First-principles data

Compound, Symmetry, Method, Transverse speed of sound in a polycrystal [km/s], Elastic Debye temperature [K]
orthorhombic NiNb2, Fmmm, r²SCAN, 2.700, 363.3